{"compound": "β-Si3N4 (0001) slab with 6.0 surface NH2 and 6.0 surface NH per square nanometer", "system": "etch step (*N)2(*NH)Si(NH2) + FNO(g) → (*N)2(*NH)SiF + NH2(NO)(g) (FNO replacing NH2), A = 1.50 nm² per surface cell", "method": "HSE06-D3(BJ)//r2SCAN+rVV10", "remark": "r2SCAN+rVV10 missed its lab check on barriers; a lower path may exist", "barrier height measured from the adsorbed state [eV]": 0.68, "relative energy of the transition state, with the separated reactants as zero [eV]": 0.50, "reverse activation barrier relative to the adsorbed products [eV]": 2.66}
{"compound": "Si(111), with one H on each top Si atom", "system": "etch step (*Si)GeCl3 + HF(g) → *SiH + GeCl3F(g) (HF breaking the last Ge-Si back bond), 1.15 nm² cell", "method": "r2SCAN+rVV10", "remark": "this method missed its lab check on barriers", "barrier height measured from the adsorbed state [eV]": 2.27, "relative energy of the transition state, with the separated reactants as zero [eV]": 2.00, "reverse activation barrier relative to the adsorbed products [eV]": 2.01}
{"compound": "bare Co(0001)", "system": "reaction CoCp2 → Co(C5H5)* + C5H5* (CoCp2 = bis(cyclopentadienyl)cobalt), 0.84 nm² cell", "method": "optB88-vdW//r2SCAN+rVV10", "remark": "r2SCAN+rVV10 missed its lab check on barriers; crowded by its periodic images; from a constrained structure, not a true saddle; the adsorbed molecule has a nearly broken bond", "barrier height measured from the adsorbed state [eV]": 0.55}
{"compound": "hydroxylated (101) face of α-cristobalite (SiO2) bearing 4.9 Q³ silanols per nm²", "system": "etch step (*O)3SiF + HF(g) + iPrOH(g) → (*O)2SiF2 + *OH + CH3(CH(CH3)(OH))(g) (HF breaking the Si-O back bond, with iPrOH as the proton's relay), 1.63 nm² slab model", "method": "HSE06-D3(BJ)//r2SCAN+rVV10", "remark": "r2SCAN+rVV10 missed its lab check on barriers; a higher saddle may lie on the way; a lower path may exist", "barrier height ΔE‡ above the adsorbed pre-reaction complex [eV]": 1.55, "transition-state energy minus the sum of the isolated reactant energies [eV]": 0.18, "Ea,rev (from adsorbed products) [eV]": 0.72}